a free-standing ZrO2 slab (parent phase: monoclinic P21/c, orientation: (011), cation layers: 16) (bare) was studied in r²SCAN+rVV10 (remark: not checked against measurements), where its mean nearest-neighbor cation–anion distance in cation layer 7 from the surface (two-face average) equals 2.143 Å and its mean nearest-neighbor cation–anion distance in cation layer 8 from the surface (two-face average) equals 2.143 Å. a free-standing (110) film of 16 cation layers cut from monoclinic (P21/c) HfO2 (bare) was studied in r²SCAN+rVV10 (remark: not checked against measurements), where its mean nearest-neighbor cation–anion distance in cation layer 7 from the surface (two-face average) equals 2.125 Å and its mean nearest-neighbor cation–anion distance in cation layer 8 from the surface (two-face average) equals 2.125 Å.